{"compound": "WMoTe4", "space_group": "Cm, No. 8", "system": "two-dimensional crystal, 2L", "method": "PBE+D3(BJ)", "energy of cleavage [J/m^2]": 0.61}
{"compound": "ZrSnTe4", "space_group": "P2/m, No. 10", "system": "two-dimensional crystal, 2L", "method": "PBE+D3(BJ)", "energy of cleavage [J/m^2]": 0.48}
{"compound": "Si3CGe2(11-20) surface", "space_group": "P3m1, No. 156", "system": "d_slab = 3.6 Å", "method": "DFT-PBE", "computed lowest direct bandgap [eV]": 0.715}
{"compound": "cubic strontium difluoride(110) surface", "system": "d_slab = 10.2 Å", "method": "DFT (r2SCAN)", "ionization potential (IP) [eV]": 6.79, "experimental value": "SrF2 (Fm-3m): ionisation energy = 10.96 eV (printed as work function, counted from valence band top)"}
{"compound": "SnSi3", "space_group": "P-4m2, No. 115", "system": "Ga-for-Sn substitution (Ga(Sn)), 1 out of 8", "method": "MACE-MPA-0 (machine-learned potential)", "substitutional energy [eV]": -0.20}
{"compound": "α-hafnium metal(10-10) surface", "system": "d_slab = 5.5 Å", "method": "DFT-PBEsol", "DOS within ~0.2 eV of E_F [states/eV per atom]": 1.446}
{"compound": "Al3Sb2As", "space_group": "P3m1, No. 156", "system": "Sn-for-Al substitution (Sn(Al)) (next to 1 As and 3 Sb), 1 out of 12", "method": "DFT-PBEsol", "substitutional energy [eV]": 0.99}
{"compound": "Li3Ga2", "space_group": "R-3m, No. 166", "system": "neutral Li-on-Ga antisite defect (Li(Ga)), 35-atom host supercell", "method": "DFT-PBEsol", "DOS within ~0.4 eV of E_F [states/eV per atom]": 0.215}